{"compound": "diamond-cubic Ge", "space_group": "Fd-3m", "system": "Sb on Ge's site next to a vacancy of Ge, at the measured lattice, charge 0, spin 1/2, about Cs symmetry", "method": "PBEsol on HSE06 geometries", "remark": "another electronic state than HSE06's", "total spin population on the Ge atoms [electrons]": 0.97, "total spin population on the Sb atoms [electrons]": 0.03}
{"compound": "α-quartz SiO2", "space_group": "P3221, #154", "system": "germanium–lithium defect pair (Ge_{Si}–Li_{i}), 0 charge state, S = 1/2, symmetry close to C1", "method": "PBEsol on HSE06 geometries", "remark": "this charge is never the stable one", "total spin population on the Ge atoms [electrons]": 0.43, "total spin population on the Li atoms [electrons]": 0.00, "total spin population on the O atoms [electrons]": 0.54, "total spin population on the Si atoms [electrons]": 0.02}
{"compound": "zinc blende SiGe", "system": "interstitial vanadium atom, ordered alloy, defect charge +1, spin quantum number 2, close to Td", "method": "r2SCAN on HSE06 geometries", "remark": "the ground state is unsure; a mean over unlike nuclei or directions", "total spin population on the Ge atoms [electrons]": 0.67, "total spin population on the Si atoms [electrons]": 0.62, "total spin population on the V atoms [electrons]": 2.71}
{"compound": "alpha-quartz GeO2", "space_group": "P3121", "system": "Hf on Ge's site next to Hf on Ge's site, charge +1, spin 1/2, about C1 symmetry", "method": "DD-PBE0 on HSE06 geometries", "remark": "a lower, rearranged state exists", "total spin population on the Ge atoms [electrons]": 0.00, "total spin population on the Hf atoms [electrons]": -0.03, "total spin population on the O atoms [electrons]": 1.03}
{"compound": "monoclinic ZrO2", "space_group": "P21/c", "system": "Ge on Zr's site next to Y on Zr's site, charge 0, spin 1/2, about C1 symmetry", "method": "r2SCAN on HSE06 geometries", "remark": "a lower, rearranged state exists", "total spin population on the Ge atoms [electrons]": -0.01, "total spin population on the O atoms [electrons]": 1.03, "total spin population on the Y atoms [electrons]": 0.01, "total spin population on the Zr atoms [electrons]": -0.03}